* amorphous InGaZnO4 of low density (5.24 g/cm³), Zn atom (bonded to 4 O; 3.77 Å from the defect) at an O vacancy holding one H (charge +1; as H on metal; the missing O was bonded to 1 Ga and 2 Zn; nearest metals Ga at 1.9 Å, Zn at 2.1 Å, Zn at 2.2 Å, Zn at 3.0 Å and Ga at 3.0 Å): r²SCAN (remark: not checked against measurements; a learned potential made the glass; includes a lasting rearrangement of the glass; without the cell's charged background, about 0.2 eV higher per unit of positive charge; with the core hole its sign may differ) initial-state Zn 1s binding-energy shift (relative to its element's mean in the defect-free film) 0.35 eV, initial-state Zn 1s binding-energy shift (relative to the same atom without the defect) 0.22 eV